1. c-BN, Mg interstitial, neutral charge state: DFT (r2SCAN) on-site force constant of Mg (softest direction) 29.7 eV/Å², on-site force constant of Mg (intermediate direction) 30.7 eV/Å², on-site force constant of Mg (stiffest direction) 60.8 eV/Å²